Simulation summary

According to r2SCAN, Ge substituting for Al in ThNiAl (P31m) (1 in 9) has an energy of substitution of -0.2 eV.
According to PET-MAD-S 1.6 (machine-learned potential), Ti substituting for Pd (site 2 of 2) in D022 NbPd3 (I4/mmm) (1 in 27) has an energy of substitution of 0.5 eV.
At the MS-B86bl level, Ca substituting for Sr in Sr2HfAlO6 (Fm-3m) (1 in 8) (remark: doubtful: it includes the strain energy of another functional's geometry) shows an energy of substitution of 0.3 eV.
At the HSE06 level, Hg replacing Ga in GaCuY2 (P4/mmm, no. 123) (1 in 8) (remark: doubtful: it includes the strain energy of another functional's geometry) shows an energy of substitution of 0.2 eV.
According to r2SCAN, Na replacing Zr in InFe2Zr2 (P4/mbm, no. 127) (1 in 12) has an energy of substitution of 2.4 eV.
According to PBEsol, Cu substituting for Te in Te (P3121) (1 in 27) has an energy of substitution of 0.6 eV.
According to r2SCAN, Li replacing Ge (site 1 of 2) in α-germanium nitride (1 in 12) has an energy of substitution of 5.0 eV.
According to PBEsol, Au substituting for Ni (3-fold site) in Ti4NbNi3Ge4 (Pm) (1 in 6) has an energy of substitution of 0.5 eV.
According to PBEsol, Mn substituting for Mg (13-fold site) in Mg3RhAg2 (P4/mmm) (1 in 12) has an energy of substitution of 1.0 eV.
According to SOGGA, Sn replacing Al in AlZn2AgLa4 (R-3m, no. 166) (1 in 4) (remark: doubtful: it includes the strain energy of another functional's geometry) has an energy of substitution of -0.9 eV.
According to r2SCAN+SOC, Ta replacing Nb (next to 12 Al) in Al10Nb3Ti3 (Cmmm, no. 65) (1 in 6) (remark: doubtful: it includes the strain energy of another functional's geometry) has an energy of substitution of 0.5 eV.
According to HSE06, Tl replacing In in CrVO4-type indium phosphate (Cmcm, no. 63) (1 in 6) has an energy of substitution of 2.8 eV.
According to MS1, Te replacing P in tantalum phosphide (I41md, no. 109) (1 in 18) (remark: doubtful: it includes the strain energy of another functional's geometry) has an energy of substitution of 2.5 eV.
According to r2SCAN, Ir substituting for Pb in pyrite-type PbO2 (Pa-3) (1 in 8) has an energy of substitution of 0.4 eV.
According to r2SCAN+SOC, Al replacing B in V5BGe3 (P63/mcm, no. 193) (1 in 4) has an energy of substitution of 2.2 eV.
According to WC, F substituting for O (next to 3 Hf) in PbHfO3 (P-1) (1 in 18) (remark: doubtful: it includes the strain energy of another functional's geometry) has an energy of substitution of 0.9 eV.
At the PBEsol level, Cl substituting for C (next to 3 Ti and 3 V) in Ti4VAl2C3 (R-3m) (1 in 12) shows an energy of substitution of 2.3 eV.
According to PBEsol, Au replacing Bi in eulytine (bismuth orthosilicate) (1 in 8) has an energy of substitution of 5.0 eV.
According to PBEsol, Fe replacing Cu in Al3Cu2 (P-3m1, no. 164) (1 in 12) (remark: doubtful) has an energy of substitution of -1.4 eV.
At the r2SCAN+D3(BJ)-ATM level, Mg replacing Ag in Ag2GeSTe2 (Cm, no. 8) (1 in 12) (remark: doubtful: it includes the strain energy of another functional's geometry) shows an energy of substitution of -1.7 eV.
At the SevenNet-0 (machine-learned potential) level, Ag replacing Ru (site 1 of 2) in Co3IrRu2 (Amm2, no. 38) (1 in 12) shows an energy of substitution of 1.5 eV.
At the r2SCAN level, Cd replacing Sr in tetragonal strontium molybdate (1 in 4) shows an energy of substitution of 5.3 eV.
According to SCAN+rVV10, As replacing N in InHf2N (R-3m, no. 166) (1 in 7) (remark: doubtful: it includes the strain energy of another functional's geometry) has an energy of substitution of 3.9 eV.
At the PBEsol level, Ba replacing Sr in Al3GaPt4Sr2 (C222, no. 21) (1 in 6) shows an energy of substitution of 0.4 eV.